Simulation summary

Formula	Space group	Functional	Incompressibility [GPa]
Mn₃V₆TiZr₂	#71	MACE-MPA-0 (machine-learned potential)	157